First-principles data

SiH2I2 adsorbed on the Si-terminated Mo3Si(110) surface pre-covered by 14.8 F nm⁻² (slab cell with a surface area of 1.35 nm²) was studied in rev-vdW-DF2 (remark: the surface itself rearranges; the layer rearranges into a lower form than its reference; an adsorbed state may be short-lived; it may split as it lands; may include a further rebuilding of the surface), where its d_max(I-Si) within the adsorbate equals 2.46 angstrom and its Si–H bond length in the adsorbate equals 1.48 angstrom.